{"formula": "wurtzite AlN", "sg": "P6_3mc", "case": "complex formed by substitutional silicon on the aluminum site and a native nitrogen interstitial", "xc": "r²SCAN", "remark": "the host may rearrange around Si_Al–N_i(-2)", "E_bind (positive = bound) for Si_Al• + N_i′′′ → (Si_Al–N_i)′′ [eV]": 2.02}
{"formula": "Si-I", "case": "complex formed by a substitutional indium impurity and a substitutional indium impurity", "xc": "HSE", "E_bind (positive = bound) for In_Si× + In_Si× → (In_Si–In_Si)× [eV]": 1.07, "E_bind (positive = bound) for In_Si′ + In_Si× → (In_Si–In_Si)′ [eV]": 0.41}
{"formula": "zinc-blende SiGe", "sg": "F-43m", "case": "B on Ge's site next to a vacancy of Ge, an ordered alloy", "xc": "HSE", "remark": "B_Ge–v_Ge(-2) can rearrange into a lower defect; v_Ge(-3) can rearrange into a lower defect", "E_bind (positive = bound) for Fermi energy at the conduction band edge [eV]": -0.46}
{"formula": "bixbyite In2O3", "sg": "Ia-3", "case": "complex formed by substitutional zinc on the indium site and a vacancy on the indium sublattice", "xc": "HSE", "remark": "the host may rearrange around Zn_In–v_In(+1); the host may rearrange around v_In(+1)", "E_bind (positive = bound) for Zn_In× + V_In• → (Zn_In–V_In)• [eV]": 1.30}
{"formula": "alpha-Al2O3", "sg": "R-3c", "case": "complex formed by substitutional hafnium on the aluminum site and substitutional zinc on the aluminum site", "xc": "r²SCAN", "E_bind (positive = bound) for Hf_Al• + Zn_Al• → (Hf_Al–Zn_Al)•• [eV]": -0.31, "E_bind (positive = bound) for Hf_Al• + Zn_Al× → (Hf_Al–Zn_Al)• [eV]": 0.17, "E_bind (positive = bound) for Hf_Al• + Zn_Al′ → (Hf_Al–Zn_Al)× [eV]": 0.77, "E_bind (positive = bound) for Hf_Al× + Zn_Al′ → (Hf_Al–Zn_Al)′ [eV]": 0.22}
{"formula": "monoclinic HfO2", "case": "complex formed by substitutional tin on the hafnium site and a native oxygen interstitial", "xc": "r²SCAN", "E_bind (positive = bound) for Sn_Hf× + O_i•• → (Sn_Hf–O_i)•• [eV]": 0.11, "E_bind (positive = bound) for Sn_Hf× + O_i• → (Sn_Hf–O_i)• [eV]": 0.07, "E_bind (positive = bound) for Sn_Hf× + O_i× → (Sn_Hf–O_i)× [eV]": -0.01, "E_bind (positive = bound) for Sn_Hf× + O_i′′ → (Sn_Hf–O_i)′′ [eV]": 0.06}
{"formula": "sinoite (N2OSi2)", "case": "complex formed by a vacancy on the silicon sublattice and a hydrogen interstitial", "xc": "r²SCAN", "remark": "v_Si–H_i(-3) may not be converged; the host may rearrange around v_Si(-2); v_Si can rearrange into a lower defect", "E_bind (positive = bound) for V_Si′′ + H_i′ → (V_Si–H_i)′′′ [eV]": 4.72}
{"formula": "α-quartz SiO2", "sg": "P3221", "case": "Mg on Si's site next to Sn on Si's site", "xc": "HSE", "remark": "the host may rearrange around Mg_Si–Sn_Si(+2); the host may rearrange around Mg_Si(+1); a lower state of Mg_Si(+1) may be missing", "E_bind (positive = bound) for Mg_Si• + Sn_Si× + h⁺ → (Mg_Si–Sn_Si)•• [eV]": 0.71}
{"formula": "monoclinic O2Zr", "case": "complex formed by substitutional gallium on the zirconium site and substitutional scandium on the zirconium site", "xc": "PBE0", "remark": "the host may rearrange around Ga_Zr–Sc_Zr(0)", "E_bind (positive = bound) for Ga_Zr× + Sc_Zr× → (Ga_Zr–Sc_Zr)× [eV]": 1.59}
{"formula": "β-Ga2O3", "case": "complex formed by substitutional beryllium on the gallium site and substitutional lithium on the gallium site", "xc": "r²SCAN", "remark": "the host may rearrange around Be_Ga–Li_Ga(+2)", "E_bind (positive = bound) for Be_Ga• + Li_Ga• → (Be_Ga–Li_Ga)•• [eV]": 0.07}
{"formula": "HfZrO4", "sg": "Pc", "case": "La on Hf's site next to Ta on Hf's site, an ordered alloy", "xc": "PBE0", "remark": "some electrons of La_Hf–Ta_Hf(-3) may be the host's own", "E_bind (positive = bound) for La_Hf′ + Ta_Hf′′ → (La_Hf–Ta_Hf)′′′ [eV]": 0.05}
{"formula": "4H-SiC", "sg": "P63mc", "case": "interstitial N next to interstitial N", "xc": "HSE", "remark": "the host may rearrange around N_i–N_i(+2); N_i can rearrange into a lower defect", "E_bind (positive = bound) for Fermi energy at the valence band edge [eV]": 3.55, "E_bind (positive = bound) for Fermi energy at mid-gap [eV]": 2.57}